DFT results

| formula | space group | theory | remark | result |
|---|---|---|---|---|
| SrZrCo2 | P4/mmm | HSE06 | doubtful | arithmetic mean of the Voigt and Reuss shear moduli 37.62 GPa; Young's modulus E in the Hill approximation 91.87 GPa; elastic modulus C11 114.5 GPa; elastic modulus C12 32.68 GPa; elastic modulus C13 23.49 GPa; elastic modulus C33 106.6 GPa |
| FeCoNi | I4mm | PBEsol | - | longitudinal sound velocity v_l (polycrystalline) 5.974 km/s; transverse elastic wave velocity in the polycrystal 3.012 km/s; elastic Debye temperature θ_D 456.5 K |